Computed values

| Formula | Space group | System | Method | Remark | Result |
|---|---|---|---|---|---|
| HMnOF | Cmc21 | - | r²SCAN | - | E_f -2.0 eV/atom |
| Ba2Ag4InPb3 | P-4m2 | - | HSE06 | without LO-TO splitting | top zone-centre optical mode 129 cm^-1 |
| NaScTe2 | R-3m | - | r²SCAN | - | E_f -1.4 eV/atom |
| Ba2SrAl2SnO9 | P-3m1 | - | SCAN | - | density of states within about 0.4 eV of the Fermi energy 0.703 states/eV per atom |
| C6H21AlN3P | Cc | - | LDA | doubtful: it includes the strain energy of another functional's geometry | E_f -0.2 eV/atom |
| InCoGaF6 | C2 | - | r²SCAN+rVV10 | - | net magnetization 0.3 Bohr magnetons per atom |
| Ca2TlGaN2 | P4mm | - | GGA-PBEsol | - | power reflection coefficient at 589 nm 28.85 %; index of refraction at 589 nm 2.266; k (589 nm) 1.440; index of refraction at 193 nm 1.338; k (193 nm) 1.571 |
| HfGa2F8 | C2/m | - | GGA-PBEsol | - | bulk elastic modulus 50 GPa |
| HfTi2PdNi3P4 | Pm | at the lattice parameters of HfTi2PdNi3As4 | vdW-DF | - | calculated band gap 0.0 eV |
| KHBr2 | I4/mcm | shear strain of +3% between the [001] and [100] directions | GGA-PBEsol | - | conduction-band effective mass 0.34 m_e |
| B4AlP3Sb2 | Imm2 | - | PET-MAD-S 1.6 (machine-learned potential) | - | Debye temperature derived from elastic moduli 576.3 K |
| PtPdGeSi | Pm | +2% uniaxial strain along [001] | SevenNet-l3i5 (machine-learned potential) | - | strain-induced change in total energy 1.389 meV/atom; uniaxial stress (+ tensile, − compressive) 1.388 GPa |